DFT results

monoclinic B5P2AsBi2 (C2, no. 5) (at 5 GPa) was studied in r2SCAN meta-GGA, where its maximum distance from Bi to its first-shell neighbors equals 2.322 angstrom and its change in cell volume equals -3.675 %.
Within r2SCAN meta-GGA, orthorhombic Y4AsBiSb2 (Cmmm, no. 65) (-2.4% biaxial strain in the (001) plane) is found to have a maximum distance from Bi to its first-shell neighbors of 3.143 angstrom and a (001) out-of-plane strain of 1.685 %.
Within HSE06 hybrid DFT, BiInO3 (Pna21) (+1.5% biaxial strain in the (010) plane, other dimensions held) (remark: doubtful: two programs disagree under PBEsol) is found to have a maximum distance from Bi to its first-shell neighbors of 3.059 angstrom.
monoclinic BiSb3S6 (Cm, no. 8) (at 1 GPa) was studied in rVV10 (remark: doubtful), where its maximum distance from Bi to its first-shell neighbors equals 2.923 angstrom.
Within HSE06+D3, monoclinic C2BiO3 (C2/m, no. 12) (-0.8% biaxial strain in the (100) plane) is found to have a maximum distance from Bi to its first-shell neighbors of 2.386 angstrom and a (100) out-of-plane strain of 0.642 %.
Within r2SCAN meta-GGA, Rb2BiSbO4 (C2) (+3% uniaxial strain along [100]) is found to have a maximum distance from Bi to its first-shell neighbors of 2.310 angstrom and an average transverse strain of -1.077 %.
monoclinic Al2BiSbTe4 (P2/m, no. 10) (at 1 GPa) was studied in r2SCAN meta-GGA, where its maximum distance from Bi to its first-shell neighbors equals 3.254 angstrom and its change in cell volume equals -2.288 %.
Within HSE06 hybrid DFT, orthorhombic Rb-Li-Bi compound Rb2LiBi (Cmcm, no. 63) (+2% biaxial strain in the (001) plane) is found to have a maximum distance from Bi to its first-shell neighbors of 2.767 angstrom and a (001) out-of-plane strain of -1.427 %.
Within r2SCAN meta-GGA, orthorhombic Ti4Bi2Sb5As (Amm2, no. 38) (+2.4% biaxial strain in the (010) plane) is found to have a maximum distance from Bi to its first-shell neighbors of 3.004 angstrom and a (010) out-of-plane strain of -1.419 %.